Computed values

| formula | system | method | remark | result |
|---|---|---|---|---|
| non-crystalline In–Ga–Zn oxide with [In]:[Ga]:[Zn] = 2:3:1 | In atom (with a share of the trapped electrons; neighbours O at 2.17, 2.18, 2.19 and 2.20 Å; nearest metal Ga at 2.63 Å; 1.56 Å from the defect) at an O vacancy (charge 0; the missing O was bonded to 1 In, 2 Ga and 1 Zn; nearest metals In at 1.6 Å, Ga at 1.7 Å, Ga at 2.3 Å, Zn at 2.8 Å and Ga at 3.4 Å) | r2SCAN | such values missed their lab check, which had only other elements; a learned potential made the glass; the sign means little, as η is near 1 | C_Q (e²qQ/h) of ¹¹⁵In 205 MHz; asymmetry parameter η of the electric field gradient tensor 0.97 |
| amorphous InZnO_x (In/Zn = 1/1) | In atom (bonded to 6 O at 2.08 to 2.27 Å), quenched, defect-free, sample ID 7 | r2SCAN | such values missed their lab check, which had only other elements; a learned potential made the glass | C_Q (e²qQ/h) of ¹¹⁵In -213 MHz; asymmetry parameter η of the electric field gradient tensor 0.31 |
| non-crystalline In–Ga–Zn oxide with [In]:[Ga]:[Zn] = 2:1:2 | In atom (bonded to 5 O; 3.93 Å from the defect) at an O vacancy holding one H (charge -1; as H on metal; the missing O was bonded to 1 In, 1 Ga and 1 Zn; nearest metals Ga at 1.5 Å, Zn at 1.9 Å, In at 2.0 Å, Zn at 3.4 Å and Zn at 3.7 Å) | LAK on r2SCAN geometries | such values missed their lab check, which had only other elements; a learned potential made the glass; it may ionize in a larger cell; metals trap two of the electrons, and in HSE06 such forms are almost never as stable as charge +1 | C_Q (e²qQ/h) of ¹¹⁵In 77 MHz |
| amorphous InGaO_x (In/Ga = 1/5) | In atom (bonded to 5 O at 2.07 to 2.29 Å), quenched, defect-free, sample ID 6 | r2SCAN | such values missed their lab check, which had only other elements; a learned potential made the glass | C_Q (e²qQ/h) of ¹¹⁵In -282 MHz; asymmetry parameter η of the electric field gradient tensor 0.81 |
| non-crystalline In–Ga–Zn oxide with [In]:[Ga]:[Zn] = 3:1:1 | In atom (bonded to 6 O; 3.81 Å from the defect) at an O vacancy with one H 4.0 Å away (charge -1; as H on metal; the missing O was bonded to 2 In and 2 Zn; the metals nearest to the vacant site are Ga at 1.6 Å, In at 1.6 Å, Zn at 2.1 Å, Ga at 3.2 Å and Zn at 3.4 Å) | LAK on r2SCAN geometries | such values missed their lab check, which had only other elements; a learned potential made the glass; it may ionize in a larger cell; metals trap two of the electrons, and in HSE06 such forms are almost never as stable as charge +1 | C_Q (e²qQ/h) of ¹¹⁵In 161 MHz |
| non-crystalline In–Ga–Zn oxide with [In]:[Ga]:[Zn] = 3:2:1 | In atom (bonded to 6 O at 2.11 to 2.64 Å), quenched, defect-free, sample ID 3 | HSE06 on r2SCAN geometries | such values missed their lab check, which had only other elements; a learned potential made the glass | C_Q (e²qQ/h) of ¹¹⁵In 282 MHz |
| amorphous InZnO_x (In/Zn = 2/1) | In atom (bonded to 6 O; 3.00 Å from the defect) at an O vacancy holding two H (charge +2; as one H on metal and a hydroxyl; the missing O was bonded to 4 In; nearest metals In at 1.9 Å, In at 2.0 Å, In at 2.4 Å, In at 2.6 Å and In at 3.3 Å) | HSE06 on r2SCAN geometries | such values missed their lab check, which had only other elements; a learned potential made the glass; includes a lasting rearrangement of the glass | C_Q (e²qQ/h) of ¹¹⁵In 225 MHz |
| non-crystalline In–Ga–Zn oxide with [In]:[Ga]:[Zn] = 5:1:6 | In atom (bonded to 6 O; to 5 O without the defect; 3.92 Å from the defect) at an O vacancy holding two H (charge 0; as two H on metals; the missing O was bonded to 1 In and 2 Zn; nearest metals Zn at 1.9 Å, In at 2.1 Å, Zn at 2.1 Å, Zn at 2.8 Å and Zn at 3.0 Å) | HSE06 on r2SCAN geometries | such values missed their lab check, which had only other elements; a learned potential made the glass; includes a lasting rearrangement of the glass | C_Q (e²qQ/h) of ¹¹⁵In -321 MHz |
| amorphous In-Zn oxide (In:Zn = 5:1) | In atom (bonded to 6 O at 2.07 to 2.36 Å), defect-free, quenched sample 4 | r2SCAN | such values missed their lab check, which had only other elements; a learned potential made the glass | C_Q (e²qQ/h) of ¹¹⁵In -235 MHz; asymmetry parameter η of the electric field gradient tensor 0.83 |
| amorphous InGaO_x (In/Ga = 1/2) | In atom (bonded to 6 O at 2.10 to 2.39 Å), quenched, defect-free, sample ID 7 | HSE06 on r2SCAN geometries | such values missed their lab check, which had only other elements; a learned potential made the glass | C_Q (e²qQ/h) of ¹¹⁵In 155 MHz |
| amorphous In-Ga oxide (In:Ga = 1:1) | In atom (bonded to 5 O; to 6 O without the defect; 3.82 Å from the defect) at an O vacancy holding one H (charge +1; as H on metal; the missing O was bonded to 3 In and 1 Ga; nearest metals In at 2.0 Å, In at 2.1 Å, Ga at 2.4 Å, In at 2.6 Å and In at 3.8 Å) | r2SCAN | such values missed their lab check, which had only other elements; a learned potential made the glass | C_Q (e²qQ/h) of ¹¹⁵In 351 MHz; asymmetry parameter η of the electric field gradient tensor 0.61 |
| non-crystalline In–Ga–Zn oxide with [In]:[Ga]:[Zn] = 1:4:1 | In atom (with a share of the trapped electrons; neighbours O at 2.11, 2.17, 2.24, 2.46 and 2.46 Å; nearest metal Ga at 2.56 Å; 2.75 Å from the defect) at interstitial H (charge -1; as a hydroxyl; nearest metals In at 2.4 Å, Ga at 2.5 Å, Ga at 2.7 Å, In at 2.8 Å and In at 2.8 Å) | LAK on r2SCAN geometries | such values missed their lab check, which had only other elements; a learned potential made the glass; metals trap two of the electrons, and in HSE06 such forms are almost never as stable as charge +1; includes a lasting rearrangement of the glass | C_Q (e²qQ/h) of ¹¹⁵In -324 MHz; asymmetry parameter η of the electric field gradient tensor 0.52 |
| amorphous In-Ga oxide (In:Ga = 2:1) | In atom (bonded to 5 O; 3.89 Å from the defect) at an O vacancy holding one H (charge +1; as H on metal; the missing O was bonded to 1 In and 2 Ga; nearest metals In at 1.6 Å, Ga at 1.9 Å, Ga at 3.2 Å, In at 3.2 Å and Ga at 3.3 Å) | LAK on r2SCAN geometries | such values missed their lab check, which had only other elements; a learned potential made the glass; includes a lasting rearrangement of the glass | C_Q (e²qQ/h) of ¹¹⁵In 136 MHz |
| amorphous InGaO_x (In/Ga = 3/1) | In atom (bonded to 6 O; to 5 O without the defect; 2.40 Å from the defect) at interstitial H (charge -1; as a hydroxyl; nearest metals Ga at 2.4 Å, In at 2.4 Å, In at 2.5 Å, In at 2.7 Å and In at 3.5 Å) | HSE06 on r2SCAN geometries | such values missed their lab check, which had only other elements; a learned potential made the glass; metals trap two of the electrons, and in HSE06 such forms are almost never as stable as charge +1; includes a lasting rearrangement of the glass | C_Q (e²qQ/h) of ¹¹⁵In 255 MHz |
| amorphous form of In2O3 | In atom (bonded to 5 O at 2.07 to 2.20 Å) (the lower in coupling of 2 such), quenched, defect-free, sample ID 6 | HSE06 on r2SCAN geometries | such values missed their lab check, which had only other elements; a learned potential made the glass | C_Q (e²qQ/h) of ¹¹⁵In -236 MHz |
| amorphous In-Ga-Zn oxide (In:Ga:Zn = 1:3:2) | In atom (bonded to 6 O; 3.57 Å from the defect) at an O vacancy (charge +2; the missing O was bonded to 2 Ga and 1 Zn; nearest metals Ga at 1.9 Å, Zn at 2.1 Å, Ga at 2.6 Å, Ga at 3.2 Å and Zn at 3.3 Å) | LAK on r2SCAN geometries | such values missed their lab check, which had only other elements; a learned potential made the glass | C_Q (e²qQ/h) of ¹¹⁵In 153 MHz |